Calculated properties

When N2H4* decomposition to 2 NH2* on the (0001) surface of ruthenium already carrying 1.3 cyclopentadienyl (Cp) groups per square nanometer (1.59 nm² cell) is calculated with optB88-vdW//rev-vdW-DF2 (remark: not checked against measurements), the ΔE<sub>rxn</sub> (species adsorbed separately) is -1.87 eV.

When the reaction Al(N(CH3)2)3Cl* → Al(N(CH3)2)3* + Cl* on Al-terminated γ-TiAl(110) is calculated with RPBE//rev-vdW-DF2 (remark: this method puts whole depositions too far uphill), the ΔE<sub>rxn</sub> (species adsorbed separately) is -0.05 eV.

We ran rev-vdW-DF2 on the reaction Ni(CH2CHCH)(Cp)* → Ni(Cp)* + CH2CHCH* on Al/Ni-terminated NiAl(110) (remark: this method puts whole depositions too far uphill) and found that its ΔE<sub>rxn</sub> (species adsorbed separately) is -0.26 eV.

When the reaction Rh(Cp)* + H* → Rh* + CpH* on Si-terminated MnP-type RhSi(011) (axes b < a < c) is calculated with r2SCAN+rVV10//rev-vdW-DF2 (remark: this method puts whole depositions too far uphill), the ΔE<sub>rxn</sub> (species adsorbed separately) is 0.95 eV.

We ran optB88-vdW//rev-vdW-DF2 on the reaction Ti(NH2)I2* → Ti(NH2)I* + I* on N/Ti-terminated TiN(100) (remark: this method puts whole depositions too far uphill) and found that its ΔE<sub>rxn</sub> (species adsorbed separately) is 0.54 eV.

When cleavage of bromine from surface-bound SiBr<sub>3</sub>CH<sub>3</sub>, with SiBr<sub>2</sub>CH<sub>3</sub> and Br both staying adsorbed, on C54-TiSi<sub>2</sub>(111) terminated by silicon is calculated with RPBE//rev-vdW-DF2 (remark: not checked against measurements), the ΔE<sub>rxn</sub> (species adsorbed separately) is -0.29 eV.

We ran RPBE//r2SCAN+rVV10 on the reaction O-Hf(NEt2)3* + H → O-Hf(NEt2)2(NEtCHMe)* + H2 (hydrogen abstraction by a radical; following O-H* + Hf(NEt2)4 → O-Hf(NEt2)3* + HNEt2; the grafted Hf is bonded to one O and one OH of the surface) on alpha-cristobalite SiO<sub>2</sub> (101) surface, single silanol coverage 4.9 /nm² (1.63 nm² surface cell) (remark: not checked against measurements) and found that its reaction energy ΔE, separated reactants → separated products is -0.83 eV, its energy change from separated reactants to products still adsorbed on the surface is -0.77 eV and its desorption energy of the volatile product is -0.05 eV.

When loss of a C atom from CNH* to the Al/Ir-terminated IrAl(110) surface, leaving NH* + C* is calculated with optB88-vdW//rev-vdW-DF2 (remark: not checked against measurements), the ΔE<sub>rxn</sub> (species adsorbed separately) is 0.77 eV.

When the reaction N-H* + Hf(NMe2)4 → N-Hf(NMe2)3* + HNMe2 (Hf(NMe2)4 = tetrakis(dimethylamido)hafnium) on a-Si<sub>3</sub>N<sub>4</sub> with 4.3 F/nm² and 4.3 NH/nm² (1.16 nm² supercell) is calculated with ωB97M-V//r2SCAN+rVV10 (remark: not checked against measurements; its edge-sharing tetrahedra may be unusually reactive; one patch of a glass that a learned potential made; the slab has a lower form), the reaction energy to the adsorbed products, relative to the separated reactants is -2.04 eV, the overall reaction energy, separated reactants to separated products is -0.99 eV and the ΔE<sub>des</sub> (gaseous product) is 1.05 eV.

When dissociation of adsorbed Ti(C<sub>2</sub>H<sub>5</sub>)Br<sub>3</sub> into Ti(C<sub>2</sub>H<sub>4</sub>)Br<sub>3</sub>* and H* on Al-terminated Al<sub>3</sub>Ti(110) is calculated with RPBE//rev-vdW-DF2 (remark: this method puts whole depositions too far uphill), the ΔE<sub>rxn</sub> (species adsorbed separately) is 0.52 eV.

When the reaction Si-F + NH3 → Si-NH2 + HF of one molecule with one Si-F bond in FSG (SiOF) with 7 at.% F (modeled as Si<sub>36</sub>F<sub>8</sub>O<sub>68</sub>) (lowest located in a site search for this bond type) is calculated with r2SCAN+rVV10 (remark: this method missed its lab check on reaction energies; the glass is a bond-switching model), the energy change on reaction (starting from the free gas and the empty glass, by-product lost to the gas phase, negative if energetically favoured) is 0.70 eV.

When *CH<sub>2</sub>CN → *CHCN + *H over Mo(110) is calculated with r2SCAN+rVV10//rev-vdW-DF2 (remark: not checked against measurements), the ΔE<sub>rxn</sub> (species adsorbed separately) is -0.36 eV.

We ran r2SCAN+rVV10//rev-vdW-DF2 on the reaction Ir(C2H4)2(Cp)* + O* → Ir(C2H4)2* + cyclo[CH(O)CHCHCHCH]* on Ir(111) (remark: this method puts whole depositions too far uphill) and found that its ΔE<sub>rxn</sub> (species adsorbed separately) is -2.56 eV.

When the reaction [C2H3O2]* + AlMe2(OiPr) → Me* + [C2H3O2]AlMe(OiPr)* (AlMe2(OiPr) = isopropoxodimethylaluminium) at a full inhibitor layer of acetic acid (bound by AcOH + OH* → C2H3O2* + H2O; 5.4 per nm²), less one molecule per cell, on amorphous Al<sub>2</sub>O<sub>3</sub> surface bearing 7.2 OH groups per nm² (1.11 nm² supercell) is calculated with HSE06-D3(BJ)//r2SCAN+rVV10 (remark: not checked against measurements; one patch of a glass that a learned potential made; the reference layer relaxed to a lower form; the slab has a lower form), the reaction energy to the adsorbed products, relative to the separated reactants is -0.37 eV.

We ran PBE0-D3(BJ) on r2SCAN+rVV10 geometries on the reaction P-O + HF → P-F + H-O of one molecule with one P-O bond in PSG with a cation fraction P/(P + Si) of 1/9 (model Si<sub>32</sub>P<sub>4</sub>O<sub>74</sub>) (lowest located in a site search for this bond type) (remark: the same calculation in r2SCAN+rVV10 missed its lab check on reaction energies; the glass is a bond-switching model) and found that its reaction energy relative to the gas-phase molecule and the pristine glass (negative = exothermic) is -0.57 eV.

When the reaction Si-C + HBr → Si-Br + H-C of one molecule with one Si-C bond in hydrogenated amorphous silicon carbon nitride (SiCN:H) with 39 at.% H (model composition Si<sub>36</sub>N<sub>22</sub>C<sub>28</sub>H<sub>54</sub>) (attack on Si bonded to 2 N and 2 C, cleaving one 1.92 Å bond to C that carries 1 H and 3 Si, at 93°, 102° and 146° to that bond, site chosen for low TS energy) is calculated with r2SCAN+rVV10 (remark: this method missed its lab check on reaction energies; the glass is a bond-switching model), the reaction energy relative to the gas-phase molecule and the pristine glass (negative = exothermic) is -0.99 eV.

We ran r2SCAN+rVV10//rev-vdW-DF2 on O atom transfer from adsorbed CH<sub>3</sub>O to the Al-terminated θ-CuAl<sub>2</sub>(001) surface, leaving CH<sub>3</sub>* (remark: not checked against measurements) and found that its ΔE<sub>rxn</sub> (species adsorbed separately) is -1.40 eV.

We ran optB88-vdW//rev-vdW-DF2 on SiI<sub>2</sub>OH* → SiIOH* + I* on Ru/Si-terminated RuSi(110) with the CsCl structure (remark: not checked against measurements) and found that its ΔE<sub>rxn</sub> (species adsorbed separately) is 0.07 eV.

When CH<sub>3</sub>NH<sub>2</sub>* → CH<sub>3</sub>* + NH<sub>2</sub>* on Si-terminated TaSi<sub>2</sub>(10-12) is calculated with optB88-vdW//rev-vdW-DF2 (remark: not checked against measurements), the ΔE<sub>rxn</sub> (species adsorbed separately) is -1.18 eV.

When the Al(CH<sub>2</sub>CHCH<sub>2</sub>)(CH<sub>3</sub>)<sub>2</sub>* fragmentation step giving Al(CH<sub>3</sub>)<sub>2</sub>* + CH<sub>2</sub>CHCH<sub>2</sub>* on a CoAl(110) slab with an Al/Co mixed termination is calculated with rev-vdW-DF2 (remark: this method puts whole depositions too far uphill; a bond is so stretched that an adsorbate may be little more than its pieces), the ΔE<sub>rxn</sub> (species adsorbed separately) is -0.01 eV.

When the SiI<sub>3</sub>CH<sub>2</sub>CHCH<sub>2</sub>* fragmentation step giving CH<sub>2</sub>CHCH<sub>2</sub>* + SiI<sub>3</sub>* on a CoSi(100) slab with an Co/Si mixed termination is calculated with r2SCAN+rVV10//rev-vdW-DF2 (remark: not checked against measurements; the slab's lower magnetic state isn't used), the ΔE<sub>rxn</sub> (species adsorbed separately) is -1.24 eV.

When the reaction BuSH → SBu* + H* (by S-H scission; BuSH = butanethiol) on pristine Cu(111) (0.88 nm² supercell) is calculated with r2SCAN+rVV10 (remark: not checked against measurements), the ΔE<sub>r</sub> for forming the adsorbed products from the non-interacting reactants, with the surface annealed is -1.89 eV.

We ran ωB97M-V//r2SCAN+rVV10 on the reaction CH3* + H* → CH4(g) (recombinative desorption) at neighbouring atoms of two dimers in one row (Si-CH3 and Si-H) on otherwise H-covered Si(001) with a (2×1) reconstruction (2.36 nm² surface cell) (remark: not checked against measurements; a state with two lone dangling bonds may have a lower, spin-polarized form) and found that its reaction energy to the separated products is 2.48 eV, its energy of reaction to the adsorbed products (desorption not included) is 2.36 eV and its desorption energy of the volatile product is 0.12 eV.

We ran rev-vdW-DF2 on the reaction PH* → H* + P* on Si-terminated IrSi(011) (axes b < a < c) (remark: not checked against measurements) and found that its ΔE<sub>rxn</sub> (species adsorbed separately) is 0.10 eV.